r2SCAN+rVV10 run on C7H17NO7S in P-1 finished: average volume of carbon atoms by Bader partitioning = 7.1 Å^3, average volume of hydrogen atoms by Bader partitioning = 4.5 Å^3, average volume of oxygen atoms by Bader partitioning = 15.9 Å^3, average volume of nitrogen atoms by Bader partitioning = 9.6 Å^3, average volume of sulfur atoms by Bader partitioning = 5.1 Å^3
r²SCAN run on PbPu3 in Pm-3m finished: average volume of plutonium atoms by Bader partitioning = 25.9 Å^3, average volume of lead atoms by Bader partitioning = 33.9 Å^3
r2SCAN+rVV10 run on Pa3ScRb4Te8 in R-3m finished: average volume of rubidium atoms by Bader partitioning = 29.4 Å^3, average volume of scandium atoms by Bader partitioning = 12.7 Å^3, average volume of protactinium atoms by Bader partitioning = 24.7 Å^3, average volume of tellurium atoms by Bader partitioning = 47.0 Å^3
r²SCAN run on CaLaPt2In4 in Amm2 finished: average volume of calcium atoms by Bader partitioning = 14.4 Å^3, average volume of lanthanum atoms by Bader partitioning = 22.9 Å^3, average volume of platinum atoms by Bader partitioning = 27.3 Å^3, average volume of indium atoms by Bader partitioning = 23.6 Å^3
r²SCAN run on SrCuScTeS2 in Cmcm finished: average volume of strontium atoms by Bader partitioning = 19.7 Å^3, average volume of copper atoms by Bader partitioning = 13.6 Å^3, average volume of scandium atoms by Bader partitioning = 10.9 Å^3, average volume of tellurium atoms by Bader partitioning = 38.1 Å^3, average volume of sulfur atoms by Bader partitioning = 30.8 Å^3
r2SCAN+rVV10 run on Ba2Eu2Sb2O in I4/mmm finished: average volume of barium atoms by Bader partitioning = 30.4 Å^3, average volume of europium atoms by Bader partitioning = 20.5 Å^3, average volume of antimony atoms by Bader partitioning = 51.6 Å^3, average volume of oxygen atoms by Bader partitioning = 15.5 Å^3
r²SCAN run on Mg3Cu2 in R-3 finished: average volume of magnesium atoms by Bader partitioning = 7.7 Å^3, average volume of copper atoms by Bader partitioning = 32.0 Å^3
r2SCAN+rVV10 run on PuCuCsTe3 in Cmcm finished: average volume of cesium atoms by Bader partitioning = 38.5 Å^3, average volume of copper atoms by Bader partitioning = 16.5 Å^3, average volume of plutonium atoms by Bader partitioning = 21.5 Å^3, average volume of tellurium atoms by Bader partitioning = 43.8 Å^3
r²SCAN run on Ti6GeN in R-3m finished: average volume of titanium atoms by Bader partitioning = 14.2 Å^3, average volume of germanium atoms by Bader partitioning = 24.4 Å^3, average volume of nitrogen atoms by Bader partitioning = 12.0 Å^3
r²SCAN run on Co2AsTe in P-6m2 finished: average volume of cobalt atoms by Bader partitioning = 11.6 Å^3, average volume of arsenic atoms by Bader partitioning = 19.2 Å^3, average volume of tellurium atoms by Bader partitioning = 23.7 Å^3
r²SCAN run on NbBi2CaO8 in Cmmm finished: average volume of calcium atoms by Bader partitioning = 11.6 Å^3, average volume of bismuth atoms by Bader partitioning = 14.3 Å^3, average volume of niobium atoms by Bader partitioning = 9.2 Å^3, average volume of oxygen atoms by Bader partitioning = 14.6 Å^3
r²SCAN run on Au4VHf in P4/mmm finished: average volume of hafnium atoms by Bader partitioning = 12.7 Å^3, average volume of vanadium atoms by Bader partitioning = 10.9 Å^3, average volume of gold atoms by Bader partitioning = 20.5 Å^3
r²SCAN run on GdLa7O12 in I2_12_12_1 finished: average volume of lanthanum atoms by Bader partitioning = 20.1 Å^3, average volume of gadolinium atoms by Bader partitioning = 16.0 Å^3, average volume of oxygen atoms by Bader partitioning = 17.1 Å^3
r2SCAN+U+rVV10 run on MnNaCl4 in C2/c finished: average volume of sodium atoms by Bader partitioning = 9.0 Å^3, average volume of manganese atoms by Bader partitioning = 9.9 Å^3, average volume of chlorine atoms by Bader partitioning = 30.3 Å^3
r²SCAN run on Mg4Ca5Ba in P4/mmm finished: average volume of barium atoms by Bader partitioning = 46.3 Å^3, average volume of calcium atoms by Bader partitioning = 23.9 Å^3, average volume of magnesium atoms by Bader partitioning = 47.7 Å^3
r²SCAN run on Mn5Pd6Ga in Immm finished: average volume of manganese atoms by Bader partitioning = 11.4 Å^3, average volume of palladium atoms by Bader partitioning = 17.8 Å^3, average volume of gallium atoms by Bader partitioning = 12.7 Å^3
r2SCAN+rVV10 run on Cd3Cs2Br8 in C2/m finished: average volume of cesium atoms by Bader partitioning = 39.1 Å^3, average volume of cadmium atoms by Bader partitioning = 17.2 Å^3, average volume of bromine atoms by Bader partitioning = 38.7 Å^3
r²SCAN run on Sn4AlZn3Ba2 in P-4m2 finished: average volume of barium atoms by Bader partitioning = 27.8 Å^3, average volume of zinc atoms by Bader partitioning = 19.6 Å^3, average volume of aluminum atoms by Bader partitioning = 16.5 Å^3, average volume of tin atoms by Bader partitioning = 32.3 Å^3
r2SCAN+rVV10 run on C8H11FeO5 in P21/m finished: average volume of iron atoms by Bader partitioning = 7.5 Å^3, average volume of hydrogen atoms by Bader partitioning = 6.3 Å^3, average volume of carbon atoms by Bader partitioning = 7.1 Å^3, average volume of oxygen atoms by Bader partitioning = 14.9 Å^3
r²SCAN run on Ti5Ru6Al in Immm finished: average volume of titanium atoms by Bader partitioning = 9.0 Å^3, average volume of ruthenium atoms by Bader partitioning = 19.9 Å^3, average volume of aluminum atoms by Bader partitioning = 6.1 Å^3
r2SCAN+rVV10 run on NH4BAsO4F in Cc finished: average volume of nitrogen atoms by Bader partitioning = 14.1 Å^3, average volume of hydrogen atoms by Bader partitioning = 2.6 Å^3, average volume of boron atoms by Bader partitioning = 1.1 Å^3, average volume of arsenic atoms by Bader partitioning = 7.7 Å^3, average volume of oxygen atoms by Bader partitioning = 15.3 Å^3, average volume of fluorine atoms by Bader partitioning = 15.0 Å^3
r2SCAN+U run on CuFe2O4 in P4122 finished: average volume of copper atoms by Bader partitioning = 8.7 Å^3, average volume of iron atoms by Bader partitioning = 8.5 Å^3, average volume of oxygen atoms by Bader partitioning = 12.1 Å^3
r²SCAN run on SrAu3Si in I4mm finished: average volume of strontium atoms by Bader partitioning = 18.3 Å^3, average volume of gold atoms by Bader partitioning = 25.0 Å^3, average volume of silicon atoms by Bader partitioning = 13.1 Å^3
r²SCAN run on Ga4Pt2Sr3 in C2/m finished: average volume of strontium atoms by Bader partitioning = 20.0 Å^3, average volume of platinum atoms by Bader partitioning = 31.0 Å^3, average volume of gallium atoms by Bader partitioning = 23.8 Å^3